Simulation summary

We ran r2SCAN+rVV10 on a C atom (bonded to O and 2 C) of intact adsorbed hexafluoroacetylacetone (enol) on clean GaN(10-10) surface (θ = 1.01 nm⁻²) (remark: at best metastable, as a reacted form is lower) and found that its interatomic distance between bonded C and O atoms is 1.26 Å, its shortest C–C bond length is 1.41 Å, its d$_{max}$(C–C) is 1.55 Å and its z coordinate relative to the highest non-hydrogen atom of the slab without adsorbate is 2.2 Å.
When a substitutional carbon impurity at the oxygen site next to a substitutional yttrium impurity at the hafnium site in o-hafnium dioxide (Pca2$_1$, no. 29) (defect charge -1, O site with CN = 4, C1 point symmetry) is calculated with RPBE at r2SCAN's lattice, the carbon–oxygen bond distance in the defect center is 1.606 Å.
We ran r2SCAN+rVV10 on a C atom (in CO; bonded to O, and to Al of the surface) of the adsorbed product of the step W(CO)6 → W(CO)5* + CO* on clean Al(111) surface (θ = 0.91 nm⁻²) (remark: the product may have lower forms) and found that its interatomic distance between bonded C and O atoms is 1.14 Å, its bond length between adsorbate C and surface Al is 2.02 Å and its z coordinate relative to the highest non-hydrogen atom of the slab without adsorbate is 2.1 Å.
When a C atom (in C4MoO4; bonded to O and Mo, and to 3 Ti of the surface; one of 3 alike) of reacted Mo(CO)6 (split into C4MoO4 (on Ti), C (on Ti), O (on Ti) and CO (on Ti)) on clean Ti(0001) surface (θ = 0.84 nm⁻²) is calculated with r2SCAN+rVV10 (remark: other products may be lower), the interatomic distance between bonded C and O atoms is 1.42 Å, the interatomic distance between bonded C and Mo atoms is 2.11 Å, the shortest C(adsorbate)–Ti(surface) bond length is 2.09 Å, the length of the longest bond from carbon to surface titanium is 2.16 Å and the z coordinate relative to the highest non-hydrogen atom of the slab without adsorbate is 1.3 Å.
We ran r2SCAN+rVV10 on a C atom (in C5MoO5; bonded to O and Mo) of reacted Mo(CO)6 (split into C5MoO5 (on Pt) and CO (on Pt)) on bare Pt(111) (coverage 0.94 per nm²) (remark: other products may be lower) and found that its interatomic distance between bonded C and O atoms is 1.13 Å, its interatomic distance between bonded C and Mo atoms is 2.06 Å and its z coordinate relative to the highest non-hydrogen atom of the slab without adsorbate is 4.2 Å.
When a C atom (in C5H7CuO2; bonded to O and 2 C; one of 2 alike) of the adsorbed product of the step O-H* + Cu(acac)2 → O-Cu(acac)* + Hacac on α-cristobalite SiO2(101) with 4.9 single silanols per nm² (coverage 0.61 per nm²) is calculated with r2SCAN+rVV10 (remark: the product may have lower forms), the interatomic distance between bonded C and O atoms is 1.28 Å, the shortest C–C bond length is 1.39 Å, the d$_{max}$(C–C) is 1.50 Å and the z coordinate relative to the highest non-hydrogen atom of the slab without adsorbate is 1.9 Å.
We ran PBEsol at r2SCAN's lattice on a substitutional carbon impurity at the aluminum site next to a substitutional calcium impurity at the aluminum site in sapphire (aluminium oxide) (charge state -3, C1 symmetry) and found that its smallest bond length r(C–O) at the defect centre is 1.405 Å.